Calculations on In2GaAlAs4 (Pmm2, No. 25) with PBE yield an elastic Debye temperature of 277.8 K.

Calculations on SnPb3SSe2Te (Pmmm, No. 47) with PET-OMat-S (machine-learned potential) yield an elastic Debye temperature of 185.3 K.

With PBEsol, we obtain for Cs2NbSbO6 (Fm-3m) an elastic Debye temperature of 558.5 K.

Calculations on Ca4CdO5 (Immm, No. 71) with MACE-MPA-0 (machine-learned potential) yield an elastic Debye temperature of 544.9 K.

With MACE-MPA-0 (machine-learned potential), we obtain for MgZn2HgSe4 (Pmm2, No. 25) an elastic Debye temperature of 210.4 K.

With r2SCAN, we obtain for AlInP2 (P-4m2, No. 115) an elastic Debye temperature of 394.9 K.

Calculations on FeNiHfTiO6 (R3, No. 146) with CHGNet 0.3.0 (machine-learned potential) yield an elastic Debye temperature of 376.5 K.

With r2SCAN, we obtain for In2Ga2P3As (Cmm2) an elastic Debye temperature of 342.1 K.

Calculations on In2GaAlSb4 (Cm, No. 8) with PET-OMAD-S+D3(BJ) (machine-learned potential) yield an elastic Debye temperature of 214.6 K.

With r2SCAN, we obtain for Li2TaNbO6 (R3, No. 146) an elastic Debye temperature of 545.7 K.

With bond-order (force field), we obtain for Zn3CdTe4 (P-43m, No. 215) an elastic Debye temperature of 200.1 K.

Calculations on Ga3Al2AsSb4 (Cm, No. 8) with SevenNet-0 (machine-learned potential) yield an elastic Debye temperature of 212.5 K.

Calculations on Pd3Pt3Ga2 (Fmmm) with MACE-MPA-0 (machine-learned potential) yield an elastic Debye temperature of 267.6 K.

Calculations on CuNi3 (Pm-3m) with EAM (force field) yield an elastic Debye temperature of 432.7 K.

Calculations on Mg4AlIn3 (R-3m) with PET-MAD-S 1.6 (machine-learned potential) yield an elastic Debye temperature of 265.9 K.

With PBEsol, we obtain for Cs6OBr3Cl (R-3c, No. 167) an elastic Debye temperature of 126.9 K.

With PBEsol, we obtain for Ta3Ge4Si2 (C222, No. 21) an elastic Debye temperature of 457.6 K.

Calculations on MgSc4In2HfO12 (C2, No. 5) with MACE-MPA-0+D3(BJ) (machine-learned potential) yield an elastic Debye temperature of 312.4 K.

Calculations on TiWO5 (Pmn2_1, No. 31) with PBEsol yield an elastic Debye temperature of 437.1 K.

Calculations on Co3Ir (Pm-3m, No. 221) with r2SCAN (remark: doubtful) yield an elastic Debye temperature of 420.0 K.

Calculations on Ag2BrCl (P4/mmm, No. 123) with PET-OMAD-S (machine-learned potential) yield an elastic Debye temperature of 143.7 K.

Calculations on Mg3Si2GeN3P3 (P31m, No. 157) with MACE-MPA-0 (machine-learned potential) yield an elastic Debye temperature of 497.9 K.

Calculations on Cd2SnGeO6 (R3, No. 146) with PBEsol yield an elastic Debye temperature of 482.8 K.

Calculations on In6P3Sb2As (Cm, No. 8) with SevenNet-0 (machine-learned potential) yield an elastic Debye temperature of 181.9 K.